First-principles data

We ran DFT-PBEsol on V(Co)^× in cubic LiZrCoGe [F-43m] (32-atom cell) and found that its total magnetization of the cell is 0.999 μ_B and its max. atomic spin moment m_s is 0.130 μ_B.

We ran DFT-PBEsol on Zn(Cu) (site 2 of 2) in triclinic Cu4NiSi2S7 [P1] (1 in 8) and found that its a-axis length is 5.218 Å, its b is 6.260 Å, its unit-cell parameter c is 8.112 Å, its mean dopant-site bond length (CN = 4) is 2.319 Å and its change in cell volume per atom is 0.939 %.